First-principles data

At the HSE06 on r²SCAN+rVV10 geometries level, Zr-doped layered hexagonal GaN with charge-compensating cation vacancies (Zr on 18.8%, vacancies on 6.25% of cation sites), layers held flat (stress-free, one quasi-random Ga36Zr9N48 cell) (remark: not checked against measurements) shows a highest filled level relative to the wurtzite phase's (aligned at the anions) of -0.05 eV and a lowest empty level relative to the wurtzite phase's (aligned at the anions) of -0.05 eV.